Calculated properties

Within WC, Al2GaMn (space group P63/mmc) (moments alternating up-down-up-down) is found to have a total magnetic moment per atom of 0.00 Bohr magnetons per atom. RbTiBr3 (space group P63/mmc) (-1.6% biaxial strain in the (11-20) plane) was studied in DFT-LDA, where its total magnetic moment per atom equals 0.24 Bohr magnetons per atom. Within HISS, ErLaLi2Si2 (space group P-3m1) is found to have a total magnetic moment per atom of 0.50 Bohr magnetons per atom. CoMo5Ta2 (space group Pmmm) (lattice fixed to that of W2Mo5Co) was studied in HSE06 hybrid DFT, where its total magnetic moment per atom equals 0.23 Bohr magnetons per atom. Within TPSS, Fe3Ge (space group Pm-3m) (+3% biaxial strain in the (001) plane) is found to have a total magnetic moment per atom of 1.71 Bohr magnetons per atom. Measurements on unstrained Fe3Ge (cubic L1_2 (ε1), Pm-3m) find a saturation moment per atom of 1.65 μB (0 K). MnN (space group I4/mmm) (+2% (001) biaxial strain, out-of-plane dimension fixed) was studied in PBEsol+SOC, where its total magnetic moment per atom equals 0.00 Bohr magnetons per atom. Fe2OSc4 (space group I4/mmm) was studied in r2SCAN meta-GGA, where its total magnetic moment per atom equals 0.29 Bohr magnetons per atom. BaMnO8Sb2 (space group C2/m) (parallel spins) was studied in DFT (PBEsol), where its total magnetic moment per atom equals 0.25 Bohr magnetons per atom.